Computed values

When neutral V<sub>F</sub> (next to 1 Ni and 1 Y) in Y<sub>2</sub>NiF<sub>8</sub> [C2/m] (cell size N<sub>atoms</sub> = 33) is calculated with PBEsol+U, the computed gap between filled and empty levels is 0.536 eV. When neutral V<sub>O</sub> in Lu<sub>2</sub>O<sub>2</sub>S [P-3m1] (cell size N<sub>atoms</sub> = 30) is calculated with DD-PBE0+SOC, the computed gap between filled and empty levels is 2.296 eV. When neutral Sb<sub>Al</sub> in ordered Ga<sub>0.75</sub>Al<sub>0.25</sub>P<sub>0.25</sub>Sb<sub>0.75</sub> [Pmm2] (cell size N<sub>atoms</sub> = 32) is calculated with LDA, the computed gap between filled and empty levels is 0.147 eV. We ran HSE06 on Ba<sub>2</sub>CuSi<sub>2</sub>O<sub>7</sub> [P-42<sub>1</sub>m] and found that its computed gap between filled and empty levels is 3.554 eV and its largest spin moment on one atom is 0.783 μB. We ran r2SCAN+D4+SOC on neutral V<sub>P</sub> (site 4 of 4) in Ga<sub>6</sub>P<sub>4</sub>AsSb [Pm] (cell size N<sub>atoms</sub> = 24) and found that its computed gap between filled and empty levels is 0.000 eV. We ran HSE06 on neutral V<sub>Ge</sub> (site 5 of 5) in SnGe<sub>11</sub> [P31m] (cell size N<sub>atoms</sub> = 36) and found that its computed gap between filled and empty levels is 0.000 eV. We ran HSE06 on ordered In<sub>0.5</sub>Ga<sub>0.5</sub>P<sub>0.75</sub>Sb<sub>0.25</sub> [Pm] and found that its computed gap between filled and empty levels is 0.084 eV. We ran HSE06 on N substituting for As (site 6 of 6) in In2Ga2PAs3 [Pm] (1 in 12) and found that its computed gap between filled and empty levels is 0.028 eV. When Fe<sub>In</sub> (site 3 of 4) in In<sub>4</sub>NP<sub>2</sub>As [P1] (1-in-16 replacement) is calculated with r2SCAN+rVV10 (remark: doubtful: the moment doesn't fit the electron count, so bands are partly filled on this k-mesh), the computed gap between filled and empty levels is 0.000 eV. When HfGeS [P4/nmm] is calculated with HSE06, the computed gap between filled and empty levels is 0.000 eV. When Sn<sub>V</sub> in α-Cu<sub>3</sub>V<sub>2</sub>O<sub>8</sub> (1-in-4 replacement) is calculated with HISS, the computed gap between filled and empty levels is 1.863 eV, the net spin moment of the cell is 5 μB and the largest spin moment on one atom is 0.804 μB. When neutral Fe<sub>Cr</sub> in CrRuFeGe [R3m] (cell size N<sub>atoms</sub> = 32) is calculated with PBEsol (remark: doubtful: the moment doesn't fit the electron count, so bands are partly filled on this k-mesh), the computed gap between filled and empty levels is 0.000 eV. When neutral Cr<sub>P</sub> in LaCrP<sub>2</sub>O<sub>8</sub> [P-3] (cell size N<sub>atoms</sub> = 36) is calculated with DSH, the computed gap between filled and empty levels is 5.144 eV, the net spin moment of the cell is 10 μB and the largest spin moment on one atom is 2.918 μB. When Co<sub>Ta</sub> in TaTe<sub>4</sub> [C2/c] (1-in-6 replacement) is calculated with PBEsol (remark: doubtful: the moment doesn't fit the electron count, so bands are partly filled on this k-mesh), the computed gap between filled and empty levels is 0.000 eV. We ran HISS on a neutral vanadium-on-tantalum antisite defect (site 2 of 2) in Ta<sub>3</sub>VN<sub>4</sub> [P-6m2] (cell size N<sub>atoms</sub> = 32) and found that its computed gap between filled and empty levels is 0.000 eV. We ran HSE06 on In substituting for Te in Te [P3121] (1 in 27) and found that its computed gap between filled and empty levels is 0.000 eV. We ran optB86b-vdW on Ge<sub>N</sub> (site 3 of 4) in In<sub>3</sub>N<sub>2</sub>P [P1] (1-in-8 replacement) and found that its computed gap between filled and empty levels is 0.000 eV. We ran HSE06 on Ni substituting for Fe in Ba2FeTaO6 [Fm-3m] (1 in 4) (remark: not the ground state) and found that its computed gap between filled and empty levels is 0.000 eV, its net spin moment of the cell is 16 μB and its largest spin moment on one atom is 4.217 μB. We ran PBEsol on B<sub>In</sub> in InAs (3.7% B doping) and found that its computed gap between filled and empty levels is 0.000 eV. When ordered In<sub>0.75</sub>Al<sub>0.25</sub>As<sub>0.75</sub>Sb<sub>0.25</sub> [Pm] is calculated with r2SCAN+SOC, the computed gap between filled and empty levels is 0.198 eV. We ran DD-RSH-CAM on neutral V<sub>O</sub> (next to 2 Ti) in Ba<sub>3</sub>Ti<sub>2</sub>MnO<sub>9</sub> [P-3m1] (cell size N<sub>atoms</sub> = 45) and found that its computed gap between filled and empty levels is 0.000 eV, its net spin moment of the cell is 11 μB and its largest spin moment on one atom is 3.630 μB. We ran r2SCAN+rVV10 on Ag<sub>3</sub>SbS<sub>2</sub>Se<sub>2</sub> [C2] and found that its computed gap between filled and empty levels is 0.542 eV. We ran WC on Se substituting for P in RbCd4P2As [R-3m] (25% Se) and found that its computed gap between filled and empty levels is 0.000 eV. We ran PBEsol on Pd<sub>Cu</sub> in Cu<sub>2</sub>ZnSnSe<sub>4</sub> [I-42m] (1-in-8 replacement) and found that its computed gap between filled and empty levels is 0.000 eV. We ran HSE06 on In substituting for Sn (next to 1 C) in Sn3Si5C2Ge6 [P1] (1 in 6) and found that its computed gap between filled and empty levels is 0.000 eV. When neutral antisite copper on the boron sublattice in triclinic CuB2SnO6 [P-1] (30-atom supercell) is calculated with HSE06, the computed gap between filled and empty levels is 2.089 eV, the net spin moment of the cell is 3 μB and the largest spin moment on one atom is 0.807 μB. We ran LDA on P<sub>S</sub> (site 4 of 4) in Hf<sub>2</sub>SnS<sub>4</sub>Se<sub>2</sub> [P3m1] (1-in-16 replacement) (remark: doubtful: the moment doesn't fit the electron count, so bands are partly filled on this k-mesh) and found that its computed gap between filled and empty levels is 0.000 eV. When a neutral Sn vacancy (site 2 of 3) in ZrSn3S7Se [P3m1] (36-atom cell) is calculated with HSE06+D3(BJ), the computed gap between filled and empty levels is 0.548 eV. When Si<sub>Al</sub> (site 2 of 3) in Ga<sub>2</sub>Al<sub>3</sub>N<sub>2</sub>P<sub>3</sub> [P1] (1-in-9 replacement) is calculated with PBEsol, the computed gap between filled and empty levels is 0.000 eV. When neutral V<sub>S</sub> in ordered HfS<sub>0.5</sub>Se<sub>1.5</sub> [P3m1] (cell size N<sub>atoms</sub> = 24) is calculated with PBEsol (remark: doubtful: the moment doesn't fit the electron count, so bands are partly filled on this k-mesh), the computed gap between filled and empty levels is 0.000 eV. We ran WC on neutral As<sub>Ga</sub> (site 1 of 5) in ordered In<sub>0.125</sub>Ga<sub>0.875</sub>P<sub>0.25</sub>As<sub>0.75</sub> [Cmm2] (cell size N<sub>atoms</sub> = 32) and found that its computed gap between filled and empty levels is 0.000 eV. When Se<sub>S</sub> in Hg<sub>2</sub>ZnSTe<sub>2</sub> [I-4m2] (1-in-5 replacement) is calculated with MS-B86bl, the computed gap between filled and empty levels is 0.000 eV.